{"compound": "(101) surface of α-cristobalite SiO₂ with a single-silanol density of 4.9 nm⁻²", "system": "etch step (*O)3SiF + HF(g) + MeOH(g) → (*O)2SiF2 + *OH + CH3OH(g) (HF breaking the Si-O back bond, with MeOH as the proton's relay), cell area 1.63 nm²", "method": "r²SCAN+rVV10", "remark": "not checked against measurements", "coadsorption energy E_coads of both reactant molecules (negative = bound) [eV]": -1.50, "reaction energy from separated reactants to separated products [eV]": 0.11, "ΔE on going from isolated reactants to isolated products at the preferred site among those tested [eV]": -0.46, "final-state energy relative to the separated reactants (products still adsorbed) [eV]": -0.54}